Crystal, Theory, Remark, ΔE for moving the solute from its most stable bulk Ru site to the segregation site (negative = downhill) [eV]
S diffusion along the (11-22)[1-100] symmetric tilt grain boundary in hcp Ru, GGA-PBEsol, the same calculation in r2SCAN missed its lab check, -0.87